DFT results

DFT-PBEsol gives Mg2Hf3GeO10 (Cm) a transverse speed of sound in a polycrystal of 3.114 km/s and an elastic Debye temperature of 445.7 K.
HISS predicts that rhombohedral barium strontium manganese oxide Ba2SrMn2O8 (R-3m, #166) has a transverse speed of sound in a polycrystal of 2.624 km/s and an elastic Debye temperature of 355.3 K.
DFT-PBEsol predicts that rhombohedral hafnium aluminum boride Hf3Al4B2 (R32, #155) has a transverse speed of sound in a polycrystal of 3.057 km/s and an elastic Debye temperature of 410.9 K.
HSE12 predicts that orthorhombic Sn2Si2CGe3 (Amm2, #38) has a transverse speed of sound in a polycrystal of 3.085 km/s and an elastic Debye temperature of 367.7 K.
DFT-PBEsol predicts that HfZrV2Sn2 (Cmcm) has a transverse speed of sound in a polycrystal of 2.263 km/s and an elastic Debye temperature of 284.4 K.
DFT-PBEsol predicts that rhombohedral Ge2AlTaO6 (R-3m, #166) has a transverse speed of sound in a polycrystal of 3.637 km/s and an elastic Debye temperature of 527.9 K.
PET-OMat-S (machine-learned potential) predicts that tetragonal intermetallic Pt2Fe5Pd (I4/mmm, #139) has a transverse speed of sound in a polycrystal of 2.369 km/s and an elastic Debye temperature of 331.4 K.
DFT-PBEsol predicts that SnGeSi2O8 (Cmm2) has a transverse speed of sound in a polycrystal of 5.110 km/s and an elastic Debye temperature of 804.2 K.
DFT-PBEsol predicts that InAlO2 (Pna21) has a transverse speed of sound in a polycrystal of 2.546 km/s and an elastic Debye temperature of 331.9 K.
PET-MAD-S 1.6 (machine-learned potential) predicts that Zn4SiGe3N8 (P1) has a transverse speed of sound in a polycrystal of 4.305 km/s and an elastic Debye temperature of 639.0 K.
SevenNet-0 (machine-learned potential) gives monoclinic intermetallic Mg6Hf2ZrIn3 (C2/m, #12) a transverse speed of sound in a polycrystal of 1.750 km/s and an elastic Debye temperature of 211.3 K.
DFT-PBEsol gives MgIn2SeS2Te (P1) a transverse speed of sound in a polycrystal of 1.807 km/s and an elastic Debye temperature of 197.4 K.
MACE-MPA-0 (machine-learned potential) predicts that SrCa2Ni3Si6 (C2/m) has a transverse speed of sound in a polycrystal of 3.701 km/s and an elastic Debye temperature of 467.2 K.
DFT-PBEsol predicts that orthorhombic cadmium metatantalate (Imm2, #44) has a transverse speed of sound in a polycrystal of 3.227 km/s and an elastic Debye temperature of 458.6 K.
DFT-r2SCAN gives orthorhombic Ag2FeSiS4 (Fmm2, #42) a transverse speed of sound in a polycrystal of 2.157 km/s and an elastic Debye temperature of 263.4 K.
PET-OMat-S (machine-learned potential) predicts that In3BN4 (P-43m) has a transverse speed of sound in a polycrystal of 3.423 km/s and an elastic Debye temperature of 485.1 K.